Simulation summary

rev-vdW-DF2 predicts that Y3Hg2Ga (space group P4/mmm) has an E_f of -0.6 eV atom⁻¹.
SOGGA predicts that tetragonal Ac2SrS2H4 (space group I4/mmm) has an electron effective mass of 0.75 m0.
r2SCAN meta-GGA predicts that triclinic In2TeS5 (space group P1) has an electron effective mass of 1.04 m0.
r2SCAN meta-GGA gives CoCu5 (space group P4/mmm) (+2.25% uniaxial strain along [001]) a mean transverse strain ε_trans of -0.780 %.
HISS predicts that tetragonal AuKC2 (space group P42/mmc) ((001) in-plane biaxial strain of -2.4%) has a calculated band gap E_g of 3.0 eV.
PET-MAD-S 1.6 (machine-learned potential) gives trigonal AlGa2InSb4 (space group P3m1) a bulk modulus of 47 GPa.
DFT (PBEsol) predicts that hexagonal GaSrSi (space group P-6m2) has a resistivity–mean free path product in the basal plane of 15.66 10⁻¹⁶ Ω m² and a ρ_0λ along c of 30.73 10⁻¹⁶ Ω m².
PET-OMat-S (machine-learned potential) predicts that ZnAlSbTe (space group R3m) (-2% uniaxial strain along [1-100]) has an E(ε) − E(0) of 2.381 meV atom⁻¹ and an applied uniaxial stress (σ > 0 for tension) of -1.297 GPa.
r2SCAN+D4 predicts that rhombohedral Bi2CaSrBa2Br2 (space group R3m) (remark: doubtful) has a directionally averaged hole effective mass (harmonic mean) of 3.266 m0.
DFT (PBEsol) predicts that monoclinic InSrClBr2 (space group P21/m) has a bulk modulus of 14 GPa.
r2SCAN meta-GGA gives TiIr7 (space group Fm-3m) (+2% biaxial strain in the (001) plane) a lowest optical phonon frequency at Γ (imaginary shown as negative) of 92.11 cm^-1.
PET-OMat-S (machine-learned potential) gives TaNi2Al (space group P4/mmm) a single-crystal elastic constant C44 of 119.9 GPa, a Poisson's ratio (Hill) of 0.315, a polycrystalline longitudinal sound velocity of 5.229 km s⁻¹, a polycrystalline transverse sound velocity of 2.715 km s⁻¹ and a Debye temperature derived from elastic moduli of 383.5 K. In experiments on TaNi2Al (Heusler, Fm-3m), the Debye temperature is 299 K.
DFT (PBEsol) gives tetragonal BiInMg2 (space group P4/mmm) a volume of 25 Å3/atom.
DFT (PBEsol) predicts that rhombohedral Ga4InP2As3 (space group R3m) (remark: without LO-TO splitting) has a maximum zone-center phonon frequency (no LO-TO splitting) of 366 cm^-1.
vdW-DF-C09 predicts that L12 NiPt3 ([110], [001] shear strain component = +6.75%) has a near-Fermi-level density of states (DOS, window half-width ≈ 0.2 eV) of 1.565 states/eV per atom, an average band velocity magnitude at E_F of 2.934 10⁵ m/s, an electron spin polarization in an energy window around E_F of -41.98 %, a max. atomic spin moment m_s of 0.692 μB and a shearing stress (τ) of 8.343 GPa.
DFT (PBEsol) gives orthorhombic Pt4MoV (space group Pmmm) (at the lattice parameters of NbMoPt4) (remark: without LO-TO splitting) a maximum zone-center phonon frequency (no LO-TO splitting) of 210 cm^-1.
HSE06 hybrid DFT gives orthorhombic FeMn2Mo3W3Nb3 (space group Imm2) (remark: doubtful) an E_f of 0.2 eV atom⁻¹.
mBEEF gives CsKLi2Se2 (space group P4mm) a volume of 28 Å3/atom.
PET-MAD-S 1.6 (machine-learned potential) gives trigonal HfTlCsF6 (space group P312) a single-crystal elastic constant C44 of 8.32 GPa, a Poisson's ratio (Hill) of 0.337, a polycrystalline longitudinal sound velocity of 2.161 km s⁻¹, a polycrystalline transverse sound velocity of 1.071 km s⁻¹ and a Debye temperature derived from elastic moduli of 125.2 K.
DFT (PBEsol) predicts that trigonal Sn2Cd2LaBa (space group P-3m1) (at the lattice parameters of BaLaAu2Sn2) has a ρ_0λ along c of 99.65 10⁻¹⁶ Ω m².
DFT (PBEsol) predicts that trigonal Cu3RbTeSe (space group P3m1) has a volume of 28 Å3/atom.
optB88-vdW predicts that trigonal PbAgCsF6 (space group P312) has an electron effective mass of 1.03 m0.
r2SCAN meta-GGA gives monoclinic titanium(IV) nitride (space group C2/m) (remark: doubtful: two programs disagree under PBEsol) an E_f of -1.7 eV atom⁻¹.
DFT (PBEsol) gives cubic Ni6Y2B (space group Fm-3m) a near-Fermi-level density of states (DOS, window half-width ≈ 0.2 eV) of 0.688 states/eV per atom.
r2SCAN0 predicts that tetragonal Sc2CuLiSe4 (space group I-42m) has a calculated direct gap E_g,dir of 3.508 eV.
r2SCAN meta-GGA predicts that Sr2CaMgZn2N4 (space group Amm2) has an electron effective mass of 0.29 m0.
vdW-DF predicts that TiPtRhZn (space group I-4m2) has a volume of 15 Å3/atom.
HSE06 hybrid DFT predicts that rhombohedral Al2Ga2BP5 (space group R3m) has a calculated direct gap E_g,dir of 1.656 eV and a directionally averaged hole effective mass (harmonic mean) of 0.286 m0.
PET-OMat-S (machine-learned potential) predicts that tetragonal Sn5CoLa (space group P4/mmm) has a single-crystal elastic constant C44 of 20.23 GPa, a Poisson's ratio (Hill) of 0.323, a polycrystalline longitudinal sound velocity of 3.540 km s⁻¹, a polycrystalline transverse sound velocity of 1.811 km s⁻¹ and a Debye temperature derived from elastic moduli of 208.1 K.
HSE06 hybrid DFT gives 15R-zinc sulphide (space group R3m) ((0001) in-plane biaxial strain of +1.5%) (remark: doubtful: a label or description may not fit the structure that was computed) a calculated band gap E_g of 3.3 eV. As measured, unstrained ZnS (zincblende, F-43m) has a band gap of 3.68 eV (300 K).
r2SCAN meta-GGA gives orthorhombic TiCsKRbOF5 (space group Imm2) a volume of 21 Å3/atom.
HSE06 hybrid DFT gives orthorhombic AlGaIn2Sb4 (space group Pmm2) a calculated direct gap E_g,dir of 0.749 eV.